First-principles data

Within r2SCAN meta-GGA, Hf3CS3 (space group P21/m) is found to have a bulk modulus B0 of 98 GPa.
IrZn3 (space group I4/mmm) was studied in r2SCAN meta-GGA, where its bulk modulus B0 equals 168 GPa.
AgNbPd₆ (space group P4/mmm) was studied in r2SCAN meta-GGA, where its bulk modulus B0 equals 179 GPa.
Li2C2O4 (space group P21/c) was studied in r²SCAN+rVV10, where its bulk modulus B0 equals 51 GPa.
Ta4Nb3 (space group R-3m) was studied in r2SCAN meta-GGA, where its bulk modulus B0 equals 191 GPa.
inverse trirutile Cr₂O₆Te was studied in r²SCAN+U, where its bulk modulus B0 equals 222 GPa.
Within r2SCAN meta-GGA, Hf7N8 (space group Fm-3m) is found to have a bulk modulus B0 of 251 GPa.
Within r2SCAN meta-GGA, KC₄O₃N₂H₄Br (space group P2₁/c) is found to have a bulk modulus B0 of 15 GPa.
CoGaMn (space group P4/nmm) was studied in r2SCAN meta-GGA, where its bulk modulus B0 equals 131 GPa.
Within r2SCAN meta-GGA, H₆HfRu₂Zr (space group Amm2) is found to have a bulk modulus B0 of 164 GPa.
Within r2SCAN meta-GGA, Ir₂MgNd₂ (space group Immm) is found to have a bulk modulus B0 of 94 GPa.
Ba2ZnN2 (space group I4/mmm) was studied in r²SCAN+rVV10, where its bulk modulus B0 equals 61 GPa.
Al₉Rh₄Sc₁₁ (space group Cmmm) was studied in r2SCAN meta-GGA, where its bulk modulus B0 equals 93 GPa.
Mo₄Nb₅ (space group I4/mmm) was studied in r2SCAN meta-GGA, where its bulk modulus B0 equals 217 GPa.
Within r²SCAN+U, dimolybdenum pentoxide (Mo₂O₅) (space group P4/n) is found to have a bulk modulus B0 of 34 GPa.
In₁₇Se₂₇Tc (space group P1) was studied in r²SCAN+rVV10, where its bulk modulus B0 equals 31 GPa.
Ho₂MnNiO₆ double perovskite was studied in r²SCAN+U, where its bulk modulus B0 equals 200 GPa.
BTON (BaTaO₂N) (space group P4/mmm) was studied in r²SCAN+rVV10, where its bulk modulus B0 equals 209 GPa.
Within r2SCAN meta-GGA, As₃Mg₂Sr₂ (space group C2/m) is found to have a bulk modulus B0 of 49 GPa.
Heusler Co₂SnZr was studied in r2SCAN meta-GGA, where its bulk modulus B0 equals 162 GPa.
Within r2SCAN meta-GGA, Ag3NbSe4 (space group P-43m) is found to have a bulk modulus B0 of 22 GPa.
CdPSb (space group C2) was studied in r²SCAN+rVV10, where its bulk modulus B0 equals 41 GPa.
Within r2SCAN meta-GGA, Ga₆La₄O₁₅ (space group Ima2) is found to have a bulk modulus B0 of 130 GPa.
Within r2SCAN meta-GGA, Ca3SiO4Cl2 (space group P21/c) is found to have a bulk modulus B0 of 45 GPa.